{"formula": "Ir-substituting Zr at the [001] symmetric tilt Σ5 (310) grain boundary in CsCl-type IrAl", "case": "one solute atom per 0.85 nm²", "xc": "RPBE", "remark": "not checked against measurements", "segregation energy from a substitutional site in bulk IrAl (negative if bound) (most stable site) [eV]": -2.56}
{"formula": "silicon substituted for aluminum at the coincidence interface of IrAl(110) and oxygen-terminated alpha-quartz SiO2(0001)", "case": "substituting on the most open Al site, one solute atom per 1.27 nm², matched at 10:6 surface cells, rotated by 0°, SiO2 strained by 1.4% and -0.6%", "xc": "r²SCAN", "remark": "not checked against measurements; an idealized interface, with no sites tried inside the SiO2; the partner has distorted; the host has moments that may be an artifact", "segregation energy from a substitutional site in bulk IrAl (negative if bound) [eV]": -1.39}